When ScCu6Ga6 (space group Immm) is calculated with r²SCAN, the Ga 4p electron count per atom (filled states) is 2.5 and the gallium 4p band centre (filled states only, Fermi level at zero) is -3.96 eV.
When Ba2ThZrS6 (space group P21/c) is calculated with r²SCAN+rVV10, the Ba 5p electron count per atom (filled states) is 6.0, the mean energy of the filled barium 5p states measured from the valence band edge is -11.73 eV, the Th 6d electron count per atom (filled states) is 2.4, the Th 5f electron count per atom (filled states) is 0.7, the mean energy of the filled thorium 5f states measured from the valence band edge is -1.00 eV and the Zr 4d electron count per atom (filled states) is 2.6.
We ran r²SCAN on orthorhombic MgZr₂In₅ (space group Pbam) and found that its Zr 4d electron count per atom (filled states) is 3.4, its zirconium 4d band centre (filled states only, Fermi level at zero) is -2.22 eV, its In 5s electron count per atom (filled states) is 1.1, its indium 5s band centre (filled states only, Fermi level at zero) is -6.31 eV, its In 5p electron count per atom (filled states) is 2.2 and its indium 5p band centre (filled states only, Fermi level at zero) is -3.69 eV.
We ran r²SCAN on monoclinic RbCrUO₆(OH)·H₂O (space group P2₁/c) and found that its U 5f electron count per atom (filled states) is 2.6, its mean energy of the filled uranium 5f states measured from the valence band edge is -1.56 eV, its O 2p electron count per atom (filled states) is 4.7, its mean energy of the filled oxygen 2p states measured from the valence band edge is -2.14 eV, its H 1s electron count per atom (filled states) is 0.3 and its mean energy of the filled hydrogen 1s states measured from the valence band edge is -5.62 eV.